First-principles data

compound, space group, case, method, remark, workfunction [eV], measured
monoclinic NbSe2Te6W3, Pm, "two-dimensional structure, 1-layer", r2SCAN+rVV10, doubtful, 4.57, -
BiIn, -, "slab model of the (100) surface, slab thickness of about 7 Å", GGA-PBE, -, 3.97, -
monoclinic AuPt3 (001) surface, C2/c, 9.1-Å-thick slab, PW91, -, 5.63, -
orthorhombic Ge2NiPd (100) surface, Pmn21, 7.0-Å-thick slab, GGA-PBE, -, 4.45, -
tetragonal AgCu (001) surface, P4/nmm, 14.3-Å-thick slab, GGA-PBEsol, -, 4.54, -
ordered W0.5Mo0.5Si2, -, "slab model of the (010) surface, ~8 Å thick ({001} of the parent tetragonal lattice), outermost Si replaced by As", r²SCAN, doubtful, 4.91, -
NiGa2S4, -, "Sn substituting for Ga in a sheet, 1 in 8", GGA-PBE, not the ground state, 4.32, -
delta′-NbN, P63/mmc, "(10-10) surface, 5.1 Å film", GGA-PBE, -, 3.53, NbN (phase not stated): work function = 3.92 eV